Q: What does r2SCAN meta-GGA give for NiCr11S16 [#2]?
A: The magnetic moment is 0.79 μB per atom.

Q: What does r2SCAN meta-GGA give for NaRhUSe3 [Cmcm]?
A: The magnetic moment is 0.00 μB per atom.